Computed values

crystal  case  functional  remark  result
dried amorphous SiO2, with strained, exposed Si and 1.4 free OH per nm²  C atom (in C7H6O; bonded to H and 2 C; one of 5 alike) of reacted benzaldehyde (inserted into a surface Si-O bond), coverage 0.69 per nm²  r²SCAN on r²SCAN+rVV10 geometries  one small patch, and a learned potential made the glass; the surface is metastable, as it has a lower form; other products may be lower  Bader effective charge of carbon in the ground state -0.04 e; atoms-in-molecules (AIM) charge on C with the core vacancy present and its charge counted -1.24 e; extra electrons in the adsorbate's Bader volumes with the core hole relative to the ground state (overestimate of charge transfer) 0.10; highest minus lowest initial-state C 1s core-level shift (CLS) among like atoms 0.19 eV
gas-phase reaction HfCpBr3 → HfCpBr2 + Br  -  a collision-limit estimate on PBE0-D3(BJ)  not checked against measurements  maximum possible log10 k∞ at 200 °C, k∞ in s⁻¹ -28.9; maximum possible log10 k∞ at 300 °C, k∞ in s⁻¹ -20.9; maximum possible log10 k∞ at 400 °C, k∞ in s⁻¹ -15.3
Al-adatom (2 × 2) structure of the clean AlN(0001) surface  reaction SiH4(g) → SiH3* + H* (dissociative adsorption; SiH3 goes to the Al adatom and H to the Al rest atom) at an adatom and the nearest rest atom (bare Al and bare Al), in-plane supercell area of 1.00 nm²  r²SCAN+rVV10  other bonds change too; the product isn't quite the equation's  zero-point correction to the reaction energy (from the separated reactants to the product) 0.01 eV
Rh interstitial in a-Al2O3  q = 0, mean over supercells  r²SCAN  not checked against measurements; a learned potential made the glass  barrier to diffuse 10 Å from its lowest-energy site 2.56 eV